r2SCAN+D3(BJ) gives a sheet of InSbO3 (R-3) (1 layer) an electron affinity of 2.0 eV.

WC predicts that the (001) surface of CsBr3 (Pnma) (14.3 Å film) has an electron affinity of 4.2 eV.